Formula & System & Method & Remark & E_des of the etch product [eV] \\
\hline
(100) LiF & reaction Li(CH3COO)* → Li vacancy + Li(CH3COO)(g) at a top Li atom (originally bonded to 5 F), 1.18 nm² slab cell & rev-vdW-DF2//r²SCAN+rVV10 & not checked against measurements & 2.85 \\
(10-10) LaCl3 & reaction La(DME)* + 3 Cl* → La vacancy + LaCl3(DME)(g) (DME = 1,2-dimethoxyethane) at a top La atom (originally bonded to 8 Cl), 1.96 nm² slab cell & ωB97M-V//r²SCAN+rVV10 & not checked against measurements & 4.88 \\
(111) surface of nickel with one adatom & reaction Ni(HCOO)2* → Ni(HCOO)2(g) at the added Ni atom (originally bonded to 3 Ni), 1.30 nm² slab cell & rev-vdW-DF2//r²SCAN+rVV10 & not checked against measurements; a state may be metastable; another spin state is close in energy & 2.96 \\
α-Al2O3(0001) slab with a fluorinated surface holding 10.2 F per nm² & reaction Al(OH)* + 2 F* → Al vacancy + AlF2(OH)(g) at a top Al atom (originally bonded to 3 F and 3 O), restructured surface, 1.37 nm² supercell & ωB97M-V//r²SCAN+rVV10 & not checked against measurements; the surface has many rebuilt forms, and lower ones may exist & 5.30 \\
fluorinated β-Ga2O3(010), with 11.6 F per nm² & reaction Ga(CF3COO)2* + F* → Ga vacancy + GaF(CF3COO)2(g) at a top Ga atom (originally bonded to 3 F and 2 O), 1.37 nm² cell & ωB97M-V//r²SCAN+rVV10 & not checked against measurements; the surface is metastable, as it has a lower form & 5.98 \\
amorphous SiO2 bearing 1.4 free OH groups per nm² & reaction Si(SCH3)4* + 4 H* (on O) → Si vacancy holding 4 H + Si(SCH3)4(g) at a top Si atom (originally bonded to 4 O), 1.45 nm² slab cell & rev-vdW-DF2//r²SCAN+rVV10 & not checked against measurements; a state may be metastable; another Si also takes a fifth neighbour, which the equation doesn't show; one patch of a glass that a learned potential made; the site is in a strained three-membered ring; the surface is metastable, as it has a lower form & 1.10 \\
YF3(010) with a single extra YF3 formula unit & reaction Y(acac)* + 2 F* → YF2(acac)(g) at the added Y atom (originally bonded to 6 F), 1.66 nm² slab cell & ωB97M-V//r²SCAN+rVV10 & not checked against measurements & 3.08 \\
α-AlF3(01-12) at its sixfold-coordinated site & reaction Al(CO)* + 3 F* → Al vacancy + AlF3(CO)(g) at a top Al atom (originally bonded to 6 F), 1.92 nm² slab cell & RPBE//r²SCAN+rVV10 & not checked against measurements; a state may be metastable & 2.69 \\
(10-14) MnCl2 & reaction Mn(OH)* + Cl* → Mn vacancy + MnCl(OH)(g) at a top Mn atom (originally bonded to 5 Cl), 1.58 nm² slab cell & rev-vdW-DF2//r²SCAN+rVV10 & not checked against measurements & 2.72 \\
fivefold site of GaF3(01-12) & reaction Ga(dmae)* + 2 F* → Ga vacancy + GaF2(dmae)(g) (dmae = 2-dimethylaminoethoxide) at a top Ga atom (originally bonded to 5 F), 2.01 nm² slab cell & RPBE//r²SCAN+rVV10 & not checked against measurements & 1.60 \\
(111) SrF2 & reaction Sr(OiPr)* + F* → Sr vacancy + SrF(OiPr)(g) at a top Sr atom (originally bonded to 7 F), 1.29 nm² slab cell & HSE06-D3(BJ)//r²SCAN+rVV10 & not checked against measurements & 6.74 \\
(111) BaF2 & reaction Ba(C2H5)2* → Ba vacancy + Ba(C2H5)2(g) at a top Ba atom (originally bonded to 7 F), 1.48 nm² slab cell & HSE06-D3(BJ)//r²SCAN+rVV10 & not checked against measurements & 5.34 \\
clean MgO(100) surface & reaction Mg(SCH3)2* + 2 H* (on O) → Mg vacancy holding 2 H + Mg(SCH3)2(g) at a top Mg atom (originally bonded to 5 O), 1.41 nm² slab cell & r²SCAN+rVV10 & not checked against measurements; a state may be metastable & 3.65 \\
β-ZrF4(100) with one extra ZrF4 unit & reaction Zr(dmae)2* + 2 F* → ZrF2(dmae)2(g) (dmae = 2-dimethylaminoethoxide) at the added Zr atom (originally bonded to 6 F), 1.54 nm² slab cell & RPBE//r²SCAN+rVV10 & not checked against measurements & -0.11 \\
(111) CdF2 & reaction CdH* + F* → Cd vacancy + CdHF(g) at a top Cd atom (originally bonded to 7 F), 1.50 nm² slab cell & RPBE//r²SCAN+rVV10 & not checked against measurements; a state may be metastable & 1.24 \\
fluorine-terminated bixbyite-type In2O3(111) with a F surface density of 3.4 nm⁻² & reaction InI3* → In vacancy + InI3(g) at a top In atom (originally bonded to 3 O and 3 F), 1.78 nm² slab cell & ωB97M-V//r²SCAN+rVV10 & not checked against measurements; a state may be metastable & 5.24 \\
clean NiO(100) surface & reaction NiCl2(TMEDA)* + 2 H* (on O) → Ni vacancy holding 2 H + NiCl2(TMEDA)(g) (TMEDA = tetramethylethylenediamine) at a top Ni atom (originally bonded to 5 O), 1.38 nm² slab cell & rev-vdW-DF2//r²SCAN+rVV10 & not checked against measurements; its electronic state is in doubt & 2.16 \\
ScF3(100) at its fivefold site & reaction Sc(acnac)* + 2 F* → Sc vacancy + ScF2(acnac)(g) (acnac = 4-iminopent-2-en-2-olate) at a top Sc atom (originally bonded to 5 F), 1.62 nm² cell & ωB97M-V//r²SCAN+rVV10 & not checked against measurements; includes a rearrangement of the surface; the vacancy's form may be peculiar to r2SCAN+rVV10 & 5.40 \\
bare (01-12) surface of α-Fe2O3 & reaction Fe(HCOO)3* + 3 H* (on O) → Fe vacancy holding 3 H + Fe(HCOO)3(g) at a top Fe atom (originally bonded to 5 O), 1.35 nm² slab cell & RPBE//r²SCAN+rVV10 & not checked against measurements; a state may be metastable; the last uptake includes an O atom's return to its site & 1.59 \\
fivefold site of FeF3(01-12) & reaction Fe(hfac)* + 2 F* → Fe vacancy + FeF2(hfac)(g) at a top Fe atom (originally bonded to 5 F), 1.33 nm² slab cell & r²SCAN+rVV10 & not checked against measurements & 4.98 \\
(10-14) MgCl2 & reaction Mg(PF3)* + 2 Cl* → Mg vacancy + MgCl2(PF3)(g) at a top Mg atom (originally bonded to 5 Cl), 1.56 nm² slab cell & RPBE//r²SCAN+rVV10 & not checked against measurements & 1.81 \\
δ-phase ZnCl2(100) & reaction ZnI* + Cl* → Zn vacancy + ZnClI(g) at a top Zn atom (originally bonded to 4 Cl), 1.82 nm² slab cell & r²SCAN+rVV10 & not checked against measurements & 2.58 \\
pristine anatase TiO2(101) & reaction Ti(CH3COO)4* + 4 H* (on O) → Ti vacancy holding 4 H + Ti(CH3COO)4(g) at a top Ti atom (originally bonded to 5 O), 1.55 nm² slab cell & RPBE//r²SCAN+rVV10 & not checked against measurements; a state may be metastable; the last uptake includes an O atom's return to its site & 0.50 \\
CoCl2(10-14) with a single extra CoCl2 formula unit & reaction Co(THF)* + 2 Cl* → CoCl2(THF)(g) at the added Co atom (originally bonded to 4 Cl), 1.49 nm² slab cell & rev-vdW-DF2//r²SCAN+rVV10 & not checked against measurements & 1.51 \\